{"formula": "HfO3Sn", "sg": "R-3", "case": "sheet, 1 layer", "xc": "MACE-MPA-0 (machine-learned potential)", "remark": "doubtful: it includes the strain energy of another functional's geometry", "E_form [eV atom⁻¹]": -2.70}
{"formula": "ordered Hf0.8Zr0.2C", "sg": "C2/m", "xc": "r²SCAN", "remark": "doubtful: it includes the strain energy of another functional's geometry", "E_form [eV atom⁻¹]": -1.12}
{"formula": "BFe2", "sg": "I4/mcm", "xc": "PET-OMat-S (machine-learned potential)", "E_form [eV atom⁻¹]": -0.31, "observed": "formation enthalpy -71.2 kJ/mol (tetragonal)"}
{"formula": "Li2MgSnGe2", "sg": "R3m", "xc": "PBE", "E_form [eV atom⁻¹]": -0.23}
{"formula": "BeSnP2", "sg": "I-42d", "xc": "PET-MAD-S 1.6 (machine-learned potential)", "E_form [eV atom⁻¹]": -0.29}
{"formula": "cubic GeTe", "xc": "PBEsol", "E_form [eV atom⁻¹]": -0.09, "observed": "GeTe (R3m): formation enthalpy -7.8 kcal/mol (298 K)"}
{"formula": "GeMg6SiSn", "sg": "Imm2", "xc": "LAK", "remark": "doubtful: it includes the strain energy of another functional's geometry", "E_form [eV atom⁻¹]": -0.14}
{"formula": "galena (PbS)", "xc": "PET-OMat-S (machine-learned potential)", "E_form [eV atom⁻¹]": -0.55, "observed": "formation enthalpy -0.5203 eV/atom (298 K)"}
{"formula": "S6Sn2Ti", "sg": "C2/m", "case": "sheet, 1 layer", "xc": "PET-OMat-S+D3(BJ) (machine-learned potential)", "E_form [eV atom⁻¹]": -0.70}
{"formula": "NiSi4Ti", "sg": "P4/mmm", "xc": "r²SCAN", "E_form [eV atom⁻¹]": -0.36}
{"formula": "CdHg3Se8Zn4", "sg": "R3m", "xc": "PBE", "E_form [eV atom⁻¹]": -0.48}
{"formula": "ZrVB4", "sg": "Immm", "xc": "PBEsol", "E_form [eV atom⁻¹]": -0.84}
{"formula": "pyrite-type SnO2", "sg": "Pa-3", "xc": "r²SCAN", "remark": "doubtful: it includes the strain energy of another functional's geometry", "E_form [eV atom⁻¹]": -1.80, "observed": "SnO2 (tetragonal, P42/mnm): formation enthalpy -577.6 kJ/mol (298.15 K)"}
{"formula": "InO3Sc", "sg": "R32", "xc": "PBEsol", "E_form [eV atom⁻¹]": -2.59}
{"formula": "Ta2Nb2MoWP6", "sg": "Amm2", "xc": "PBE", "remark": "doubtful: it includes the strain energy of another functional's geometry", "E_form [eV atom⁻¹]": -0.85}
{"formula": "GeSi10Sn", "sg": "Cm", "xc": "r²SCAN", "E_form [eV atom⁻¹]": 0.07}
{"formula": "Cs2S3", "sg": "Cmc21", "xc": "PET-MAD-S 1.6 (machine-learned potential)", "E_form [eV atom⁻¹]": -1.03}
{"formula": "ordered W0.5Mo0.5Si2", "sg": "Cmme", "xc": "WC", "remark": "doubtful: it includes the strain energy of another functional's geometry", "E_form [eV atom⁻¹]": -0.48}
{"formula": "Sn2GeSe6", "sg": "P-31m", "xc": "PBEsol+D3(BJ)", "E_form [eV atom⁻¹]": -0.30}
{"formula": "As2CoLi2Mn", "sg": "P-4m2", "xc": "PBE", "remark": "doubtful", "E_form [eV atom⁻¹]": -0.50}
{"formula": "half-Heusler GeHfPt", "xc": "AM05", "remark": "doubtful: it includes the strain energy of another functional's geometry", "E_form [eV atom⁻¹]": -0.99}
{"formula": "TiMoS4", "sg": "Pm", "case": "sheet, 1 layer", "xc": "LDA", "E_form [eV atom⁻¹]": -1.12}
{"formula": "PdSeTe", "sg": "P3m1", "xc": "PBEsol", "remark": "doubtful: it includes the strain energy of another functional's geometry", "E_form [eV atom⁻¹]": -0.34}
{"formula": "1T-S2Sn", "case": "sheet, 1 layer", "xc": "r²SCAN", "remark": "doubtful: it includes the strain energy of another functional's geometry", "E_form [eV atom⁻¹]": -0.49}
{"formula": "bronze-phase O2Ti", "xc": "PBE", "E_form [eV atom⁻¹]": -3.05, "observed": "O2Ti (phase not stated): formation enthalpy -944 kJ/mol (298 K)"}
{"formula": "Zr2VSe6", "case": "sheet", "xc": "PBEsol", "remark": "doubtful: it includes the strain energy of another functional's geometry", "E_form [eV atom⁻¹]": -1.04}
{"formula": "CGeSi2", "sg": "R3m", "xc": "MACE-MPA-0 (machine-learned potential)", "E_form [eV atom⁻¹]": 0.32}
{"formula": "Ti4TaMo2Al9", "sg": "Pmmm", "xc": "PBE", "remark": "doubtful: it includes the strain energy of another functional's geometry", "E_form [eV atom⁻¹]": -0.30}
{"formula": "AlCdCrS4", "sg": "Imma", "xc": "PBE", "E_form [eV atom⁻¹]": -0.85}
{"formula": "ThCr2Si2-type Co2P2Sr", "xc": "WC", "remark": "doubtful: it includes the strain energy of another functional's geometry", "E_form [eV atom⁻¹]": -0.92}
{"formula": "orthorhombic BaI2", "sg": "Pnma", "xc": "PBE", "E_form [eV atom⁻¹]": -1.95, "observed": "formation enthalpy -144 kcal/mol, or -2.081 eV/atom (PbCl2 type, 298 K)"}
{"formula": "Na3S2SbSe2", "sg": "Fmm2", "xc": "PET-OMat-S (machine-learned potential)", "E_form [eV atom⁻¹]": -0.76}